ScAl [Pm-3m, #221], vacancy-mediated migration of Ti, Al-site substitutional–vacancy pair, vacancy also on the Al site | RPBE on r²SCAN geometries (remark: not checked against measurements; the whole cell distorts, so it may depend on the cell's size; an upper bound; activation energies built on it missed their lab check) | migration barrier in all three dimensions 2.59 eV | energy of the highest solute–vacancy exchange transition state above the lowest-energy solute–vacancy pair 1.66 eV
amorphous In-Ga-Zn-O (In:Ga:Zn = 1:4:1), O atom (bonded to 2 In and 1 Ga; 3.67 Å from the defect) at interstitial H (charge -1; as a hydroxyl; nearest metals Ga at 2.5 Å, Ga at 2.7 Å, In at 2.7 Å, In at 2.7 Å and Zn at 2.8 Å) | r²SCAN (remark: such values missed their lab check; a learned potential made the glass; metals trap two of the electrons, and in HSE06 such forms are almost never as stable as charge +1; includes a lasting rearrangement of the glass) | ¹⁷O C_Q 4.10 MHz | quadrupole asymmetry parameter η 0.36
Mo2N [I41/amd, #141], point defect Re_{Mo} | PBEsol on r²SCAN geometries (remark: not checked against measurements; the host's order may not be its lowest; the perfect host can distort, which makes this less sure; may not be converged with the cell's size) | dissolution energy of Re with elemental bulk Re and Mo as reference states 0.74 eV
Mo3Al [Pm-3n, #223], point defect Co_{Al}, chemical potentials bounded by the elemental phases or spontaneous vacancy formation, competing compounds not considered | RPBE on r²SCAN geometries (remark: not checked against measurements) | Co impurity formation energy in the Mo-rich limit, referenced to bulk Co 0.50 eV | Co impurity formation energy in the Al-rich limit, referenced to bulk Co 1.42 eV
baddeleyite (ZrO2), (Sc_{Zr} + H_{i}) complex, charge +1, spin 1/2, about C1 symmetry, nucleus: O with 1 H at 1.85 Å, 2 Zr at 2.07 to 2.20 Å and 1 Sc at 2.11 Å, 2.68 Å from the atom with the most spin | HSE (remark: a lower, rearranged state exists) | ¹⁷O A-tensor eigenvalue of smallest magnitude -2.24 MHz | ¹⁷O HFC principal value A_ii (second largest in magnitude) -2.75 MHz | ¹⁷O HFC principal value A_ii (greatest in magnitude) -40.3 MHz | A_iso^core(¹⁷O) 10.7 MHz
amorphous SiO2 (1.4 free OH nm⁻²), one impact of a neutral 5 eV Cl atom, normally incident, aimed 0.34 Å from O at depth 0.6 Å and 1.46 Å from Si at depth 1.2 Å, substrate temperature 0 K, depths relative to the highest substrate atom, negative above it | r²SCAN molecular dynamics (remark: one trajectory, not a mean; a learned potential made the glass) | instantaneous depth of the bombarding particle 1.3 fs into the trajectory -2.69 Å | instantaneous depth of the bombarding particle 13.3 fs into the trajectory -2.05 Å | instantaneous depth of the bombarding particle 25.3 fs into the trajectory -1.42 Å | instantaneous depth of the bombarding particle 35.8 fs into the trajectory -0.96 Å | instantaneous depth of the bombarding particle 41.8 fs into the trajectory -0.78 Å | instantaneous depth of the bombarding particle 71.8 fs into the trajectory -0.31 Å
β-Si3N4(0001) (NH2: 6.0 nm⁻², NH: 6.0 nm⁻²), band of the Hf-N stretch of N bonded to two C and Hf (mixed with the rock of CH3 bonded to N; one mode per cell) at the reacting site before the step N-Hf(NH2)(NMe2)2* + NH3 → N-Hf(NH2)2(NMe2)* + HNMe2 (earlier: Hf(NMe2)4 binds at N-H and loses NMe2 as HNMe2, then NH3 replaces the grafted group's NMe2 with NH2, releasing HNMe2), 1.5 nm² supercell | r²SCAN+rVV10 | average length of the stretching bonds 2.057 Å | Cartesian force constant of the bonded pair projected onto the bond axis 15.5 eV/Å² | relative contribution of the named vibration to the band 35 %
amorphous In-Zn oxide (In:Zn = 2:1), H atom (neighbours In at 1.97 Å (which has 5 O), In at 2.07 Å (4 O), In at 2.24 Å (3 O); nearest O at 2.53 and 2.64 Å) at an O vacancy holding one H (charge -1; as H on metal; the missing O was bonded to 3 In; nearest metals In at 1.7 Å, In at 2.3 Å, In at 2.5 Å, In at 3.0 Å and In at 3.0 Å) | LAK on r²SCAN geometries (remark: such values missed their lab check, which had only other elements; a learned potential made the glass; the structure isn't a minimum in HSE06; it may ionize in a larger cell; metals trap two of the electrons, and in HSE06 such forms are almost never as stable as charge +1; the sign means little, as η is near 1) | ²H quadrupole coupling constant C_Q 0.028 MHz | quadrupole asymmetry parameter η 0.95
anatase TiO2, point defect Mg_{Ti}, N↑ − N↓ equivalent to 1 μB at q = +1 and 0 μB at q = 0 | r²SCAN (remark: the same atoms are lower as another defect) | ΔQ (+1/0) 2.24 amu^½ Å | maximum displacement of any atom between the q = +1 and q = 0 geometries 0.17 Å
copper-containing Σ = 3 (111)[1-10] symmetrical tilt (coherent twin) boundary in face-centred cubic Al, number of solute atoms per unit GB area = 1.21 nm⁻² | RPBE (remark: the same calculation in r2SCAN missed its lab check; the solute's site lies off the boundary plane) | solute segregation energy from its most stable site in bulk Al to the most favourable segregation site (negative for exothermic segregation) 0.01 eV
Ga-Zn-O in the amorphous phase (Ga:Zn at. ratio 2:1), O atom (bonded to 2 Ga and 1 Zn; 2.78 Å from the defect) at interstitial H (charge -1; as H on metal; nearest metals Ga at 1.6 Å, Zn at 2.1 Å, Zn at 2.8 Å, Ga at 2.9 Å and Zn at 3.5 Å) | LAK on r²SCAN geometries (remark: such values missed their lab check; a learned potential made the glass; usually not the lowest form at this charge; includes a lasting rearrangement of the glass) | ¹⁷O C_Q 5.33 MHz
β-ZrF4(100), reaction Zr(tfac)* + F* + Htfac(g) → Zr(tfac)2* + HF(g) (tfac = trifluoroacetylacetonate) at a top Zr atom (originally bonded to 6 F), 1.54 nm² cell | r²SCAN+rVV10 (remark: not checked against measurements; a state may be metastable; crowded by its periodic images) | reaction energy for uptake of the ligand -0.11 eV
an O vacancy near the interface of monoclinic ZrO2(001) on amorphous SiO2, 0.2 Å into the monoclinic ZrO2 from interface 1, total charge 0, reaction: the O vacancy + H2 → 2 H on its cations | RPBE (remark: one path at one site in one model; not checked against measurements) | initial-state energy, E_IS, with the lone neutral site and H2 in the gas phase as the energy zero 0.10 eV | energy of the transition state with respect to the neutral site plus free H2 1.03 eV | formation energy of the final state from the neutral site and gas-phase H2 -0.35 eV
diamond cubic Si [Fd-3m, #227], (Sb_{Si} + C_{i}) complex, minimum-energy configuration at every charge state | DD-r²SCAN | acceptor ionization energy (0/−) 1.03 eV | pressure coefficient of the (0/-1) charge transition level with respect to the valence band edge -14 meV/GPa | shift per unit pressure of the (0/-1) trap depth measured from the conduction band edge, E_C − E_T -3 meV/GPa
beta-Ga2O3 (010) (clean surface), Cl atom (bonded to 2 Ga of the surface; one of 2 alike) of reacted SiCl4 (split into Cl2Si (on O) and 2 × Cl (on Ga)), areal coverage of 0.73 per square nanometer | HSE06 ΔSCF on r²SCAN+rVV10 geometries (remark: its lab check passed, but had no case like this; the surface is metastable, as it has a lower form; other products may be lower) | BE(Cl 2p3/2) relative to E_vac of the surface prior to adsorption (single-line experimental calibration) 205.43 eV
gaseous MoCpMe(CO), name: carbonyl(cyclopentadienyl)(methyl)molybdenum | G0W0@ωB97X-D3(BJ)//ωB97X-D3(BJ) (remark: not checked against measurements; a ground state's spin is unsure) | E_B of occupied level 7 (numbered from the HOMO, degenerate levels grouped) 9.9 eV | E_B of occupied level 8 (numbered from the HOMO, degenerate levels grouped) 10.2 eV | E_B of occupied level 9 (numbered from the HOMO, degenerate levels grouped) 10.5 eV | E_B of occupied level 10 (numbered from the HOMO, degenerate levels grouped) 13.1 eV | E_B of occupied level 11 (numbered from the HOMO, degenerate levels grouped) 13.5 eV | E_B of occupied level 12 (numbered from the HOMO, degenerate levels grouped) 13.7 eV
B penetration into NiSi(111) (Ni/Si termination), lattice setting b < a < c, 1.3 × 10¹⁴ B atoms/cm², initial state the most stable site at depth ≤ 2.15 Å, final state the most stable site at depth 2.15–4.3 Å | RPBE on rescaled rev-vdW-DF2 geometries (remark: not checked against measurements; the saddle leads to a state with a displaced host atom; not the effective barrier, as the route passes a lower minimum that would trap the atom) | transition-state energy relative to the initial state, excluding zero-point energy 1.11 eV
homogeneous gas reaction PtCl2(CO)2 + GeH3 → PtCl(CO)2 + GeH3Cl (abstraction route) | ωB97X-D3(BJ) | entropy change of the reaction at 298 K and 1 bar 25.8 J/(mol K) | ZPE contribution to the enthalpy of reaction 3.3 kJ/mol
initially bare bixbyite Y2O3(111), after replacing 1.5 O per nm² by S, 1.94 nm² cell | HSE06//r²SCAN+rVV10 | ΔV_vac relative to the unmodified surface, referenced to the bulk-like potential in the slab interior 1.01 eV
C [Fd-3m, #227], (N_{C} + H_{i}) complex, N↑ − N↓ equivalent to 1 μB at q = +1 and 0 μB at q = 0 | HSE06 + one-dimensional multiphonon theory (remark: such values missed their lab check badly, and real capture can be far faster) | direct non-radiative multiphonon capture cross-section for holes at room temperature, defect initially in charge state 0 6.1e-16 cm² | direct non-radiative multiphonon capture cross-section for holes at 150 K, defect initially in charge state 0 8.6e-16 cm² | direct non-radiative multiphonon capture cross-section for holes at 450 K, defect initially in charge state 0 5.1e-16 cm² | hole capture coefficient C_p at room temperature by direct multiphonon capture, initial charge state 0 9.1e-09 cm³/s | apparent activation energy E_σ for hole capture at charge 0, from the cross-section near 300 K -0.01 eV
H-containing amorphous SiOCN (11 at.% H, simulated as Si40O40N18C10H14), reaction Si-N + H2S → Si-SH + H-N of one molecule with one Si-N bond, one reaction site chosen for its low-lying saddle point, scissile bond 1.72 Å, target Si with a first shell of 1 O and 3 N, leaving N with 1 H and 2 Si at 116° and 116° to the scissile bond | transition-state theory on r²SCAN+rVV10 (remark: not checked against measurements; the glass is a bond-switching model; the attacked bond doesn't fully break; no tunnelling or back reaction) | log10 of the pre-exponential factor in s⁻¹ at 900 °C, including the zero-point contribution 10.9
HfZrO4 [Pc, #7], (F_{O} + La_{Zr}) complex, polar orthorhombic phase, Hf and Zr in alternate (001) planes, charge -1, spin 1/2, on the O site with 1 Hf and 2 Zr at a mean 2.11 Å, about C1 symmetry, nucleus: Zr with 7 O at 2.07 to 2.22 Å, 3.3 Å from the atom with the most spin | HSE (remark: hardly checked against measurements for such a metal; this charge is never the stable one; much of the isotropic part may be the PAW potential's error; the isotropic part is numerically unsure by about 3 MHz; the orbital term is left out, and may be large; the isotropic part lacks core polarization) | zirconium-91 principal hyperfine coupling (smallest in magnitude) 13.3 MHz | A(⁹¹Zr) principal value (middle in magnitude) 20.6 MHz | A(⁹¹Zr) principal value (largest in magnitude) 24.5 MHz
gaseous SbCl2(NEt2), name: dichloro(diethylamido)antimony | ωB97X-D3(BJ) | Hirshfeld atomic charge of Sb 0.47 e | Hirshfeld net atomic charge on each chlorine -0.19 e | q_Hirshfeld(NEt2) -0.07 e
Co diffusion along the coincidence interface of Cu(111) with Al-terminated wurtzite AlN(0001), surface cell ratio 13:9, misorientation 13.9°, ε1 = -2.2% and ε2 = -2.2% in AlN | RPBE (remark: the same calculation in r2SCAN missed its lab check; an idealized interface) | energy of substitutional Co relative to the lowest-energy Co configuration there 0.00 eV | energy of the Co–vacancy pair on the Cu lattice sites above the Co ground-state configuration there 0.94 eV | interstitial or interstitialcy Co defect energy, with the most stable Co state there as zero 1.57 eV